Calculated properties

When rhombohedral RbYS₂ (R3̄m, No. 166) ((112̄0) in-plane biaxial strain of +2%) is calculated with PBEsol, the strain energy is 5.844 meV atom⁻¹ and the direction-averaged in-plane stress σ_ip (positive for tension) is 1.845 GPa.

When orthorhombic Zn₂CdO₃ (Cmc2₁, No. 36) ((001) in-plane biaxial strain of +1%) is calculated with PET-OMat-S+D3(BJ) (machine-learned potential), the strain energy is 1.298 meV atom⁻¹ and the direction-averaged in-plane stress σ_ip (positive for tension) is 1.561 GPa.

When rhombohedral Ba₂LaTaO₆ (R3̄, No. 148) (under uniaxial strain of -1.5% in the [0001] direction) is calculated with PBE, the strain energy is 1.583 meV atom⁻¹ and the uniaxial stress (tension positive) is -1.951 GPa.

We ran PBEsol on Sc2GaAlO6 (P-6m2) (+1.5% biaxial strain in the (10-10) plane) and found that its strain energy is 4.286 meV atom⁻¹ and its direction-averaged in-plane stress σ_ip (positive for tension) is 4.488 GPa.

When rhombohedral GaAlO₃ (R3̄, No. 148) ((101̄0) in-plane biaxial strain of +1.2%) is calculated with MACE-MPA-0 (machine-learned potential), the strain energy is 3.296 meV atom⁻¹ and the direction-averaged in-plane stress σ_ip (positive for tension) is 4.662 GPa.

We ran GFN1-xTB (tight binding) on tetragonal ordered Sn₀.₂₅Si₀.₂₅Ge₀.₅ (I4̄2d, No. 122) ((001) in-plane biaxial strain of -3%) and found that its strain energy is 14.81 meV atom⁻¹ and its direction-averaged in-plane stress σ_ip (positive for tension) is -3.217 GPa.

When monoclinic Tl₂BiSbTe₄ (C2/m, No. 12) (under uniaxial strain of +0.75% in the [100] direction) is calculated with PET-OMat-S (machine-learned potential), the strain energy is 0.124 meV atom⁻¹ and the uniaxial stress (tension positive) is 0.157 GPa.

We ran PBEsol on orthorhombic Cd₂ZnTe₃ (Imm2, No. 44) (under uniaxial strain of +0.75% in the [001] direction) and found that its strain energy is 0.165 meV atom⁻¹ and its uniaxial stress (tension positive) is 0.225 GPa.

We ran SevenNet-l3i5 (machine-learned potential) on Ga3AlO6 (Cm) (-1.5% biaxial strain in the (001) plane, other dimensions held) and found that its strain energy is 5.723 meV atom⁻¹ and its direction-averaged in-plane stress σ_ip (positive for tension) is -5.932 GPa.

When orthorhombic HfTa₂NbO₈ (Imm2, No. 44) (under uniaxial strain of -1% in the [010] direction) is calculated with MACE-MPA-0 (machine-learned potential), the strain energy is 1.127 meV atom⁻¹ and the uniaxial stress (tension positive) is -2.900 GPa.

We ran PBEsol+D3(BJ) on hexagonal ordered InSe₀.₅S₀.₅ (P6̄m2, No. 187) ((0001) in-plane biaxial strain of -0.75%) (remark: doubtful: it includes the strain energy of another functional's geometry) and found that its strain energy is -3.501 meV atom⁻¹.

When Al3NPAs (P3m1) (+2% biaxial strain in the (0001) plane) is calculated with PBE, the strain energy is 7.686 meV atom⁻¹ and the direction-averaged in-plane stress σ_ip (positive for tension) is 3.385 GPa.

When tetragonal NbZrO₄ (P4̄m2, No. 115) (-1.5% equibiaxial strain in (110), other strain components zero) is calculated with MACE-MPA-0 (machine-learned potential), the strain energy is 7.148 meV atom⁻¹ and the direction-averaged in-plane stress σ_ip (positive for tension) is -7.022 GPa.

When GaAl2N3 (Immm) (+1% biaxial strain in the (001) plane) is calculated with SevenNet-l3i5+D3(BJ) (machine-learned potential), the strain energy is 3.053 meV atom⁻¹ and the direction-averaged in-plane stress σ_ip (positive for tension) is 5.581 GPa.

When orthorhombic AuAgHg₂ (Pmm2, No. 25) ((001) in-plane biaxial strain of -2.25%) is calculated with PBE (remark: doubtful: it includes the strain energy of another functional's geometry), the strain energy is 14.36 meV atom⁻¹.

When In6AlAs4Sb3 (Imm2) (-1% biaxial strain in the (001) plane) is calculated with PBE+D3(BJ), the strain energy is 1.297 meV atom⁻¹ and the direction-averaged in-plane stress σ_ip (positive for tension) is -0.685 GPa.

When TiO2 (Fd-3m) (-2.4% uniaxial strain along [001]) is calculated with Buckingham (force field), the strain energy is 0.668 meV atom⁻¹ and the uniaxial stress (tension positive) is -0.336 GPa.

When cubic manganese ditelluride (Pa3̄, No. 205) (+3% equibiaxial strain in (110), other strain components zero) is calculated with PBE (remark: doubtful), the strain energy is 13.35 meV atom⁻¹.

When orthorhombic CoCuInSb (Pmn2₁, No. 31) ((001) in-plane biaxial strain of +1.2%) is calculated with PET-OMat-S (machine-learned potential), the strain energy is 1.578 meV atom⁻¹ and the direction-averaged in-plane stress σ_ip (positive for tension) is 1.138 GPa.

When monoclinic Rb₂Mg₈YLuSb₈ (C2/m, No. 12) ((001) in-plane biaxial strain of -1%) is calculated with PBEsol, the strain energy is 1.422 meV atom⁻¹ and the direction-averaged in-plane stress σ_ip (positive for tension) is -0.787 GPa.

When In5P4Sb (I-4m2) (+2% uniaxial strain along [100], other dimensions held) is calculated with PBEsol, the strain energy is 3.370 meV atom⁻¹ and the uniaxial stress (tension positive) is 2.007 GPa.

When BaSrHf2O6 (P4/mmm) (+1% biaxial strain in the (001) plane) is calculated with PBE, the strain energy is 2.987 meV atom⁻¹ and the direction-averaged in-plane stress σ_ip (positive for tension) is 3.492 GPa.

When hexagonal ordered Hg₀.₅Zn₀.₅S (P6₃mc, No. 186) (+2.25% [11̄00] uniaxial strain, lateral dimensions fixed) is calculated with PBE, the strain energy is 2.759 meV atom⁻¹ and the uniaxial stress (tension positive) is 1.800 GPa.

We ran PBE on monoclinic lithium metatantalate (C2/c, No. 15) ((100) in-plane biaxial strain of -2%) and found that its strain energy is 4.200 meV atom⁻¹ and its direction-averaged in-plane stress σ_ip (positive for tension) is -2.507 GPa.

When monoclinic silicon(IV) oxide (Cc, No. 9) (under uniaxial strain of -3.6% in the [010] direction) is calculated with PBEsol, the strain energy is 3.337 meV atom⁻¹ and the uniaxial stress (tension positive) is -1.655 GPa.

We ran r2SCAN+rVV10 on graphite (C) (P63/mmc) (+1% biaxial strain in the (0001) plane) and found that its strain energy is 6.873 meV atom⁻¹ and its direction-averaged in-plane stress σ_ip (positive for tension) is 12.34 GPa.

When orthorhombic TaW (Cmmm, No. 65) (under uniaxial strain of -0.75% in the [001] direction) is calculated with MACE-MPA-0 (machine-learned potential), the strain energy is 0.744 meV atom⁻¹ and the uniaxial stress (tension positive) is -1.871 GPa.

We ran r2SCAN+D3(BJ) on rhombohedral ordered KCl₀.₅Br₀.₅ (R3̄m, No. 166) ((0001) in-plane biaxial strain of -0.5%) and found that its strain energy is 0.184 meV atom⁻¹ and its direction-averaged in-plane stress σ_ip (positive for tension) is -0.123 GPa.

We ran MEAM (force field) on MnFe2 (P-3m1) (+1.5% biaxial strain in the (0001) plane) and found that its strain energy is 4.781 meV atom⁻¹ and its direction-averaged in-plane stress σ_ip (positive for tension) is 4.192 GPa.

We ran GFN1-xTB (tight binding) on orthorhombic Al₅B₂P₇ (Imm2, No. 44) ((001) in-plane biaxial strain of -1.5%) and found that its strain energy is 3.489 meV atom⁻¹ and its direction-averaged in-plane stress σ_ip (positive for tension) is -2.050 GPa.

We ran PBE+D3(BJ) on rhombohedral AlBiO₃ (R3̄, No. 148) (+2.4% equibiaxial strain in (0001), other strain components zero) and found that its strain energy is 12.93 meV atom⁻¹ and its direction-averaged in-plane stress σ_ip (positive for tension) is 5.964 GPa.

We ran PBE on rhombohedral ordered Ba₀.₅Sr₀.₅TiO₃ (R3m, No. 160) ((0001) in-plane biaxial strain of -0.8%) and found that its strain energy is 1.801 meV atom⁻¹ and its direction-averaged in-plane stress σ_ip (positive for tension) is -2.544 GPa.